Calculated properties

optB86b-vdW run on SrLaIr2Ga2 intermetallic (space group P-3m1, #164), platinum-for-iridium substitution, 1 in 8 (remark: doubtful: it includes the strain energy of another functional's geometry) finished: substitution energy = -0.9 eV
HSE06 run on rhombohedral NbLiO3 (space group R3c, #161), silicon-for-lithium substitution, 1 in 8 finished: calculated maximum gap around the Fermi energy = 3.734 eV, calculated HOMO-LUMO energy gap ΔE_HL = 0.587 eV, net μ_spin per cell = 3 Bohr magnetons, highest spin moment of any atom = 0.417 Bohr magnetons [measured: undoped NbLiO3 (R3c): band gap 4.0 eV (approximate value)]
PBEsol run on LaYIn6 intermetallic (space group P4/mmm, #123), strontium-for-lanthanum substitution, 1 in 4 finished: substitution energy = 0.8 eV
B1WC run on CdSe (space group P42/mnm) finished: calculated E_g = 1.7 eV [measured: CdSe (hexagonal, P63mc): band gap 1.74 eV]
r2SCAN run on Ca2YGa6 intermetallic (space group P6/mmm, #191), (10-10) slab, 12.7 Å film (remark: doubtful: it includes the strain energy of another functional's geometry) finished: γ_surf = 1.0 J/m^2
r2SCAN+rVV10 run on lead cadmium sulfide Pb3CdS4 (space group Imm2, #44) finished: volume per atom = 25 Å³/atom
MS2 run on sodium calcium aluminum antimonide Na3Ca3AlSb4 (space group P63mc, #186), neutral interstitial hydrogen atom, 44-atom cell (remark: doubtful) finished: net μ_spin per cell = 0.500 Bohr magnetons, highest spin moment of any atom = 0.017 Bohr magnetons
HSE03 run on titanium vanadium carbide TiV2C2 (space group R-3m, #166), (11-20) slab, 7.3 Å film finished: vacuum work function = 3.5 eV
r2SCAN run on LaY5Al4 (space group P4/mmm) finished: length of lattice vector a = 3.586 Å, c lattice constant = 20.16 Å, ρ = 4.429 g/cm³, average distance from each atom to its closest neighbor = 3.161 Å, minimum atomic pair distance r_min = 3.109 Å
r2SCAN run on rock-salt CrN, aluminum-for-chromium substitution, 25% Al (remark: not the ground state) finished: DOS near E_F (about ±0.4 eV) = 0.272 states/eV per atom, spin polarisation near the Fermi level = 82.27 %, net μ_spin per cell = 8.941 Bohr magnetons, highest spin moment of any atom = 2.609 Bohr magnetons
LDA run on CsRbHg2 (space group P-1) (remark: doubtful: it includes the strain energy of another functional's geometry) finished: mixing enthalpy with respect to P-1 CsHg and P-1 RbHg = 1.220 meV/atom
r2SCAN run on FeCoPt2 intermetallic (space group I4/mmm, #139), neutral interstitial boron atom, 32-atom cell finished: maximum change in position of a host atom = 0.150 Å
MEAM (force field) run on Fe2Al intermetallic (space group I41/amd, #141) finished: volume per atom = 13 Å³/atom
HSE06 run on Sc6Te3SeS2 (space group C2/m), (010) surface, 17.4 Å film finished: DOS near E_F (about ±0.2 eV) = 0.451 states/eV per atom
PBEsol run on potassium gallium hydride KGaH2 (space group Cmcm, #63), (001) slab, 9.0 Å film finished: calculated lowest direct band-gap energy E_dir = 0.807 eV
MS-PBEl run on HfPdZn2 intermetallic (space group F-43m, #216) finished: DOS near E_F (about ±0.2 eV) = 0.393 states/eV per atom, Fermi velocity averaged over the Fermi surface = 5.000 10⁵ m/s
HSE06 run on scandium gallium aluminum oxide ScGa2AlO6 (space group C2/c, #15), (001) slab, 7.7 Å film finished: calculated lowest direct band-gap energy E_dir = 4.255 eV
r2SCAN run on Nb3Te (space group Pm-3n), Re substituting for Nb, 1 in 24 finished: length of lattice vector a = 5.258 Å, average distance from the dopant site to its 14 nearest neighbors = 3.043 Å, relative change in volume per atom = -0.653 %
PBEsol run on infinite-layer SrCuO2 (space group P4/mmm), Ge substituting for Cu, 1 in 8 finished: DOS near E_F (about ±0.4 eV) = 0.138 states/eV per atom
PBEsol+DMFT run on MnAg3P2O8 (space group P-1, #2) finished: largest long-lived d-shell local moment in the paramagnetic state = 3.916 Bohr magnetons, largest instantaneous d-shell magnetic moment = 3.985 Bohr magnetons
SevenNet-l3i5 (machine-learned potential) run on Sc6MnBi2 intermetallic (space group P-62m, #189) finished: ΔE_f = -0.4 eV atom⁻¹
TPSS run on Cd8Se3Te5 (space group P3m1, #156), iodine-for-tellurium substitution (site 1 of 5), 20% I finished: calculated HOMO-LUMO energy gap ΔE_HL = 0.000 eV
EV93 run on Cd4Zn2S3Se3 (space group Cm), neutral S vacancy (next to 1 Cd and 3 Zn), 36-atom cell finished: calculated maximum gap around the Fermi energy = 1.644 eV, calculated HOMO-LUMO energy gap ΔE_HL = 1.644 eV
r2SCAN run on β-TaLi3O4, platinum-for-lithium substitution (site 3 of 3), 1 in 12 finished: substitution energy = 6.8 eV